Computed values

thermal-mode ALD Pt on Pt(111) (precursor: PtF6, co-reactant: (CH3)2NNH2), doses: 10 Pa for 2 s then 100 Pa for 10 s, with 5 s purges / a mean-field microkinetic model on RPBE//rev-vdW-DF2 (worse than guessing on published processes) (remark: this model missed its lab check; no growth of Pt, with solid PtF4 favoured; that may be false, as this functional puts deposition too far uphill) / net areal density of Pt atoms added per cycle at 100 °C: 0.00 atoms/nm²